Calculated properties

formula & space group & theory & remark & energy of mixing from LiRaAgAs2 and NaRaAgAs2 in the I-4m2 structure [meV/atom] \\
\hline
NaLiRa2Ag2As4 & C222 & LAK & doubtful: it includes the strain energy of another functional's geometry & 1.342 \\